With r²SCAN ΔSCF, we obtain for the nearest metal to an H on metal at an O vacancy holding one H (charge +1) in a-GaZnO (Ga:Zn = 1:5) (remark: not checked against measurements; a learned potential made the glass; some sites include a lasting rearrangement of the glass) a scatter (1σ) of the core-level Zn 2p binding-energy shift (over 4 sites where that is Zn) of 0.30 eV.
With r²SCAN+rVV10, we obtain for Na-Al co-doped h-BN-like ZnO (16.7% Na, 16.7% Al of cation sites), constrained to be planar (stress-free, one quasi-random Zn32Na8Al8O48 cell) an effective coordination number of Zn of 4.3, a mean bond length of Zn of 2.021 Å, an effective coordination number of Na of 4.9, a mean bond length of Na of 2.204 Å, an effective coordination number of Al of 4.4 and a mean bond length of Al of 1.852 Å.
Calculations on a free-standing (11-20) film of 16 cation layers cut from wurtzite (P63mc) AlN (bare) with r²SCAN+rVV10 (remark: not checked against measurements; the k-mesh can miss a band edge) yield an electron affinity (from the bulk band edge, mean of both faces) of 1.31 eV.
Calculations on wurtzite AlN doped with 33.3% Sc on the cation sites, with the dopants aligned in continuous columns along the c axis (stress-free, Al32Sc16N48 cell) with HSE06 hybrid DFT yield a longitudinal sound speed along c at open circuit of 9.06 km/s.
Calculations on the OH* adlayer on ε-TaN(10-11) (N termination) (1.12 nm² cell) with RPBE//rev-vdW-DF2 (remark: not checked against measurements; the surface itself rearranges; at best metastable in rev-vdW-DF2; a forced packing, past saturation) yield a mean formation energy per adsorbate (14.3 per nm², against H2O(g) and H2(g)) of -0.38 eV.
With rev-vdW-DF2, we obtain for an adlayer of AlCl on Al/Rh-terminated RhAl(110) (1.01 nm² cell) a work function (1.0 per nm²) of 5.36 eV, a mean Bader charge per adsorbate (1.0 per nm²) of 0.92 e, a work function (3.0 per nm²) of 5.72 eV, a mean Bader charge per adsorbate (3.0 per nm²) of 0.93 e, a work function (4.0 per nm²) of 5.75 eV and a mean Bader charge per adsorbate (4.0 per nm²) of 0.96 e.
With detailed balance with unit sticking on RPBE//rev-vdW-DF2, we obtain for HF adsorbed on Si/Ti-terminated Ti5Si3(0001) (remark: the same calculation in rev-vdW-DF2 missed its lab check on binding energies; the program warned about an electronic state) a log10 of the desorption rate constant in s⁻¹ (200 °C) of 12.2, a log10 of the desorption rate constant in s⁻¹ (300 °C) of 12.6 and a log10 of the desorption rate constant in s⁻¹ (400 °C) of 12.9.
Calculations on a cluster of 4 Ir atoms on the bare ZrN(100) surface (unreacted with the surface) with DFT (PBEsol) (remark: the same calculation in r2SCAN+rVV10 missed its lab check) yield an energy of the heaped or upright form less the flat-lying form of -0.94 eV.
With rev-vdW-DF2 on r²SCAN+rVV10 geometries, we obtain for the reaction P=O + H2O → P(OH)-OH of one molecule with one P=O bond in PSG with a 1:8 P:Si atomic ratio (modeled as Si<sub>32</sub>P<sub>4</sub>O<sub>74</sub>) (at one 1.45 Å bond picked for a low transition state, with the attacked P bonded to 4 O, and the double bond's O to 1 P) (remark: the same calculation in r2SCAN+rVV10 missed its lab check on reaction energies; the glass is a bond-switching model) a reaction energy (from the free gas and the empty glass, negative if favourable) of -0.05 eV.
With HSE06 on r²SCAN geometries, we obtain for an O atom (bonded to 2 In and 1 Zn; 3.54 Å from the defect) at an O vacancy (charge 0; the missing O was bonded to 2 In and 2 Zn; nearest metals Zn at 1.7 Å, In at 2.0 Å, Zn at 2.3 Å, In at 2.5 Å and In at 3.2 Å) in amorphous InGaZnO_x (In/Ga/Zn molar ratio 3/1/2) (remark: such values missed their lab check; a learned potential made the glass; it may ionize in a larger cell) a quadrupole coupling C_Q of ¹⁷O of 3.63 MHz.
With HSE06 on r²SCAN geometries, we obtain for an O atom (bonded to 1 In, 2 Ga and 1 Zn at 1.88 to 2.41 Å) in melt-quenched amorphous InGaZnO<sub>4</sub> (quench rate 3 K/ps) (defect-free, quenched sample 8) (remark: such values missed their lab check; a learned potential made the glass) a quadrupole coupling C_Q of ¹⁷O of 4.33 MHz.
With r²SCAN ΔSCF, we obtain for a Ga atom (with a share of the trapped electrons; neighbours O at 1.83, 1.90 and 1.91 Å; nearest metal Ga at 2.46 Å; 1.74 Å from the defect) at an O vacancy holding one H (charge -1; as H on metal; the missing O was bonded to 2 Ga and 1 Zn; nearest metals Ga at 1.6 Å, Ga at 1.7 Å, Zn at 2.1 Å, Zn at 2.6 Å and Zn at 3.5 Å) in a-GaZnO (Ga:Zn = 1:2) (remark: not checked against measurements; a learned potential made the glass; metals trap two of the electrons, and in HSE06 such forms are almost never as stable as charge +1; without the cell's charged background, about 0.2 eV higher per unit of positive charge) a core-level Ga 2p binding-energy shift (relative to its element's mean in the defect-free film) of -0.62 eV.
With optB88-vdW//r²SCAN+rVV10, we obtain for the reaction O-H* + AlMe3 → O-AlMe2* + CH4 (AlMe3 = trimethylaluminium) at a full inhibitor layer of acetic acid (bound by AcOH + OH* → C2H3O2* + H2O; 3.4 per nm²) on amorphous SiO<sub>2</sub> with 4.1 OH/nm² (1.45 nm² cell) (remark: not checked against measurements; one patch of a glass that a learned potential made; the slab has a lower form) a transition-state energy (relative to the separated reactants) of -0.22 eV, an activation barrier (from the adsorbed state) of 1.03 eV, a shift of the transition-state energy by the inhibitor (inhibited less uninhibited surface, each at its best site) of 0.72 eV, a reaction energy (from the separated reactants to the adsorbed products) of -2.70 eV and a reaction energy (from the separated reactants to the separated products) of -2.46 eV.
Calculations on the Ti<sub>i</sub> defect in beta-trisilicon tetranitride (net spin 3 μB at charge +1 and 2 μB at charge 0) with r2SCAN meta-GGA (remark: one charge is never the lowest (negative U); the carrier changes its orbital on the way; from an extrapolated curve; such barriers missed their lab check, and real ones can be far lower) yield a classical capture barrier from the configuration-coordinate curves (electron capture at charge +1) of 0.02 eV.
Calculations on a H<sub>i</sub>-H<sub>i</sub> pair in zinc telluride (ZnTe) (F-43m) (in its lowest form at each charge) with DD-r²SCAN (remark: not checked against measurements) yield a lowest principal value of the elastic dipole (positive if it expands the crystal) (charge 0) of 1.8 eV, a middle principal value of the elastic dipole (positive if it expands the crystal) (charge 0) of 2.1 eV and a highest principal value of the elastic dipole (positive if it expands the crystal) (charge 0) of 2.1 eV.
With DFT (PBEsol), we obtain for hcp Ru asymmetric 64° GB (8 -9 1 12)/(3 2 -5 -18) with interstitial C (site ranked 66 of 106 from the most stable by a learned potential, 0.8 solute atoms per nm²) (remark: not checked against measurements) a segregation energy from its most stable site in bulk Ru (negative if bound) of -0.54 eV.
Calculations on the model's 2 Mo atoms bonded to eight Mo and one O in the electrode in a stack of monoclinic HfO2(010) between Mo(110) electrodes with PBEsol on r²SCAN geometries (remark: atoms' shifts narrowly missed their lab check; one small model of the interface) yield a mean initial-state Mo 3d binding-energy shift (relative to the mean line inside the electrode) of -0.10 eV, a lowest initial-state Mo 3d binding-energy shift (relative to the mean line inside the electrode) of -0.15 eV and a highest initial-state Mo 3d binding-energy shift (relative to the mean line inside the electrode) of -0.05 eV.
With r²SCAN+rVV10, we obtain for La_Hf–V_O complex at the 180° (100) domain wall in orthorhombic Pca2_1 HfO<sub>2</sub> (with the tetragonal pattern reversed and the polar layers in register, charge +1, defect at (0, 0, 0) and (0.25, -0.25, 0.25) of the non-polar parent's cell, 3-fold O site, one defect per 51 Å² of wall, wall moving with oxygen crossing the cation plane) (remark: not checked against measurements) a barrier for the same area of wall without the defect of 0.097 eV.
Calculations on the rhenium–bismuth neutral-atom pair in isolation (lowest electronic state found, the interaction energy over the bare nuclei's repulsion) with scalar-relativistic r²SCAN (remark: not checked against measurements; lacks spin-orbit coupling, which matters here) yield a screening function (2 Å apart) of 6.26e-05, a screening function (2.2 Å apart) of -1.25e-05 and a screening function (2.4 Å apart) of -4.17e-05.
With HSE06 on r²SCAN geometries, we obtain for an O atom (of a hydroxyl; neighbours Zn at 1.94 Å (which has 4 O), Zn at 2.07 Å (4 O), In at 2.38 Å (6 O); H at 0.973 Å; 0.97 Å from the defect) at interstitial H (charge -1; as a hydroxyl; nearest metals In at 2.4 Å, Zn at 2.5 Å, Zn at 2.6 Å, Zn at 2.8 Å and Zn at 2.9 Å) in a-InZnO (In:Zn = 1:3) (remark: such values missed their lab check; a learned potential made the glass; it may ionize in a larger cell; metals trap two of the electrons, and in HSE06 such forms are almost never as stable as charge +1; includes a lasting rearrangement of the glass) a quadrupole coupling C_Q of ¹⁷O of -5.95 MHz and a field-gradient asymmetry η of 0.45.
With B2GP-PLYP-D3(BJ)//ωB97X-D3(BJ), we obtain for dissociative electron attachment to gas-phase ZrOCl yielding ZrCl⁻ + O (remark: not checked against measurements; spin-contaminated) a thermochemical threshold energy at 0 K of 6.99 eV.
Calculations on C<sub>2</sub>H<sub>4</sub> on β-Mo<sub>2</sub>N(001) with both Mo and N atoms in the terminating layer with rev-vdW-DF2 (remark: this method missed its lab check) yield an adsorption energy (negative if bound) of -1.53 eV and a formation energy (against CH4(g) and H2(g)) of 0.83 eV.
With RPBE//r²SCAN+rVV10, we obtain for the reaction AlMe* → Al* + Me* (further dissociation; following AlMe3 → AlMe2* + Me* and then AlMe2* → AlMe* + Me*; the grafted Al is bonded to four Mo of the surface) on clean Mo(110) (1.12 nm² cell) (remark: not checked against measurements) an activation barrier of 1.06 eV.
Calculations on the aqueous cleavage of the Si-N bond of Si(NH2)3-N(CH3)SiH3 (a cluster model of SiCN) by H3PO4 (3 further explicit waters, etchant at 1 mol/L, an alternative to the lowest path found, associative path) with r²SCAN-D4/SMD//B3LYP-D4 (remark: this method missed its lab check; ωB97M-V's Si-N barriers are far below those from measured etch rates) yield a Gibbs energy barrier at 25 °C (largest rise from the reactants or any minimum reached first) of 29.0 kJ/mol.
With HSE06 on r²SCAN+rVV10 geometries, we obtain for HfO<sub>2</sub> with the monoclinic P21/c structure, Ca acceptors on 3.12% of the cation sublattice, O-site vacancies (1.56%) providing charge compensation (clamped to the polar phase's (001) plane at -1% biaxial strain, in its own lowest orientation, one quasi-random Hf31CaO63 cell) (remark: not checked against measurements) a theoretical band gap (counting any defect levels) of 5.5 eV.
Calculations on an O atom (in CO; bonded to C, and to 3 Ta of the surface) of the adsorbed product of the step Ru(dmbd)(CO)3 → Ru(dmbd)(CO)2* + CO* (dmbd = 2,3-dimethylbutadiene) on clean Ta(110) (coverage 0.81 per nm²) with r²SCAN ΔSCF on r²SCAN+rVV10 geometries (remark: its lab check passed, but had no case like this; the product may have lower forms) yield a core-level O 1s binding energy (from the Fermi level, calibrated to one measured line) of 532.27 eV.
With r²SCAN+rVV10 with PBEsol's Born charges and ε∞, we obtain for the anatase phase of TiO<sub>2</sub> ((112) film at -2% biaxial strain, space group C2/c, the ideal anatase cell's axes a ≤ b, single domain at 0 K and fixed strain) (remark: this method missed its lab check) a lowest principal static permittivity of 25.8, a middle principal static permittivity of 49.3 and a highest principal static permittivity of 57.9.
With RPBE//rev-vdW-DF2, we obtain for the reaction Ti(CH3CH(CH3)O)4(NH3)* → Ti(CH3CH(CH3)O)4(NH2)* + H* on N/Ti-terminated TiN(100) (remark: the barrier may be too low, as DFT didn't follow the whole path) an activation barrier from the adsorbed reactant of 2.46 eV.
Calculations on a Ga atom (bonded to 5 O; 3.62 Å from the defect) at interstitial H (charge -1; as H on metal; nearest metals Ga at 1.6 Å, Ga at 2.8 Å, Ga at 2.9 Å, Ga at 3.0 Å and Ga at 3.2 Å) in a-Ga<sub>2</sub>O<sub>3</sub> with LAK on r²SCAN geometries (remark: such values missed their lab check; a learned potential made the glass; usually not the lowest form at this charge) yield a quadrupole coupling C_Q of ⁷¹Ga of -9.8 MHz.
With HSE06-D3//r²SCAN+rVV10, we obtain for SiH4 adsorbed on bare GaN(10-10) (coverage 1.01 per nm², reacted: split into SiH3 (on N) and H (on Ga), 1 Si-H bond opened) (remark: not checked against measurements; other products may be lower) a reactive adsorption energy from the gas (negative if exothermic) of -2.65 eV.
With HSE06 hybrid DFT, we obtain for platinum vacancy in free-standing single-layer 1T-PtSe<sub>2</sub> (remark: an unsure charge correction; such values missed their lab check) a transition level above valence band (-1/-2) of 2.36 eV, a transition level below conduction band (-1/-2) of -0.38 eV and a transition level relative to the vacuum level (-1/-2) of -3.77 eV.
Calculations on H_i in a-In-Ga-Zn-O (In:Ga:Zn = 2:2:1) (168-atom sample no. 5, Fermi level at the conduction band minimum, against ½H2) with r2SCAN meta-GGA (remark: a learned potential made the glass; the activation energy is too high, to judge by measurements) yield a lowest formation energy plus long-range migration barrier (charge +1) of -0.04 eV.